{"formula": "monoclinic ordered Gd₃Ga₀.₈₇₅Al₀.₁₂₅O₆", "sg": "Cm, No. 8", "xc": "r2SCAN meta-GGA", "remark": "the magnetic order is undecided", "net magnetic moment [μB/atom]": 0.0}
{"formula": "LaMn3Cr4O12", "sg": "Im-3", "xc": "r2SCAN+U", "net magnetic moment [μB/atom]": 0.0}
{"formula": "CrAl35As18P18", "sg": "Pm", "xc": "r2SCANh", "remark": "the magnetic order is undecided", "net magnetic moment [μB/atom]": 0.0}
{"formula": "orthorhombic AuY₂Te", "sg": "Cmcm, No. 63", "xc": "r2SCAN meta-GGA", "net magnetic moment [μB/atom]": 0.0}
{"formula": "orthorhombic strontium aluminate", "sg": "Cmcm, No. 63", "xc": "r2SCAN meta-GGA", "net magnetic moment [μB/atom]": 0.0}
{"formula": "monoclinic lanthanum phosphate", "xc": "r2SCAN meta-GGA", "net magnetic moment [μB/atom]": 0.0}
{"formula": "Sr3CuAg2", "sg": "Pnma", "xc": "r2SCAN+rVV10", "net magnetic moment [μB/atom]": 0.0}
{"formula": "ErCrF6", "sg": "P312", "xc": "r2SCAN+U", "remark": "4f moments left out; the magnetic order is undecided", "net magnetic moment [μB/atom]": 0.4}
{"formula": "Gd3CuO6", "sg": "P-1", "xc": "HSE06 hybrid DFT", "net magnetic moment [μB/atom]": 0.0}
{"formula": "kesterite-type copper zinc germanium selenide", "xc": "HSE06+D3", "net magnetic moment [μB/atom]": 0.0}
{"formula": "In2SnTe", "sg": "I-42d", "xc": "vdW-DF3-opt2", "net magnetic moment [μB/atom]": 0.0}
{"formula": "Mg6HfO8", "sg": "Fm-3m", "xc": "r2SCAN meta-GGA", "net magnetic moment [μB/atom]": 0.0}
{"formula": "triclinic Mo₆NaSe₈", "sg": "P1, No. 1", "xc": "r2SCANh", "net magnetic moment [μB/atom]": 0.0}
{"formula": "Heusler Ni2NbGa", "sg": "Fm-3m", "xc": "r2SCAN meta-GGA", "net magnetic moment [μB/atom]": 0.0}
{"formula": "LaY35Mo6O72", "sg": "P1", "xc": "r2SCAN meta-GGA", "net magnetic moment [μB/atom]": 0.0}
{"formula": "monoclinic RuTi₈La₇Sb₈O₄₈", "sg": "C2, No. 5", "xc": "r2SCANh", "net magnetic moment [μB/atom]": 0.0}
{"formula": "tetragonal GaPt", "sg": "P4/mmm, No. 123", "xc": "r2SCAN meta-GGA", "net magnetic moment [μB/atom]": 0.0}
{"formula": "monoclinic AuHg₄Cu₈Si₃Te₈Se₈", "sg": "C2, No. 5", "xc": "r2SCAN+rVV10", "net magnetic moment [μB/atom]": 0.0}
{"formula": "monoclinic bismuth dioxide", "sg": "C2/c, No. 15", "xc": "HSE06 hybrid DFT", "net magnetic moment [μB/atom]": 0.0}
{"formula": "Y16Al15RuO48", "sg": "P-1", "xc": "r2SCAN0", "remark": "the magnetic order is undecided", "net magnetic moment [μB/atom]": 0.0}
{"formula": "triclinic WNa₄O₅", "sg": "P1̄, No. 2", "xc": "r2SCAN+rVV10", "net magnetic moment [μB/atom]": 0.0}
{"formula": "monoclinic ZnPbB₂O₅", "sg": "C2, No. 5", "xc": "r2SCAN+rVV10", "net magnetic moment [μB/atom]": 0.0}
{"formula": "trigonal WIn₂Ba₃O₉", "sg": "P3̄m1, No. 164", "xc": "HSE06 hybrid DFT", "net magnetic moment [μB/atom]": 0.0}
{"formula": "PmIr2P2", "sg": "P4/nmm", "xc": "r2SCAN meta-GGA", "remark": "4f moments left out", "net magnetic moment [μB/atom]": 0.0}